Formula & Space group & Case & Method & Remark & Result \\
\hline
Sn2Ge3S2Te3 & Cm & (010) surface, 4.1 Å film & HSE06@PBE & - & calculated minimum vertical band gap 1.417 eV \\
Ba3Zn2As4 & C2/m & (010) surface, 9.0 Å film & DFT-PBE & - & electron affinity χ 2.89 eV \\
tetragonal Li3PS2Se2 & P-421m & (100) surface, 9.2 Å film & DFT (LDA) & doubtful: it includes the strain energy of another functional's geometry & surface energy 0.37 J/m² \\
tetragonal SnO2 & I-42d & neutral vacancy on the tin sublattice, 24-atom cell & DFT-r2SCAN & - & average outward displacement of the defect's nearest neighbors -0.550 Å; maximum host-atom displacement Δr_max 0.754 Å \\
hexagonal MoVN2 & P63/mmc & tungsten substitutional on vanadium, 1 in 8 & DFT-PBEsol & - & electronic DOS in a window of about ±0.4 eV centered on the Fermi energy 0.323 states/eV per atom \\
orthorhombic InAl3P2As2 & Fmm2 & - & DFT-PBE & - & Γ-point frequency of the computational cell's topmost phonon branch 398.6 cm^-1; E_mix (ref. In2PAs and Al2PAs, both P-4m2) 5.346 meV atom⁻¹ \\
tetragonal Mg2NaKAs2 & P4mm & neutral vacancy on the potassium sublattice, 24-atom cell, from the pure elements & DFT-PBEsol & - & energy of formation 2.06 eV \\
rock-salt ScN & Fm-3m & (001) surface, 15.7 Å film & DFT-PBEsol & - & electronic DOS in a window of about ±0.2 eV centered on the Fermi energy 0.017 states/eV per atom \\
VWSi2C4 & P3m1 & neutral Si vacancy (site 2 of 2), 32-atom cell & DFT-PBE & - & average outward displacement of the defect's nearest neighbors 0.230 Å; maximum host-atom displacement Δr_max 0.471 Å \\
cubic InN & F-43m & (110) surface, 14.1 Å film & DFT-PBEsol & - & surface energy 1.45 J/m² \\
ReNa2I4Br2 & - & freestanding sheet & DFT-PBEsol & - & calculated bandgap 0.87 eV \\
Li2AuGe & F-43m & neutral Au-on-Li antisite (next to 4 Ge and 4 Li), 32-atom cell & LAK & - & electronic DOS in a window of about ±0.4 eV centered on the Fermi energy 0.220 states/eV per atom \\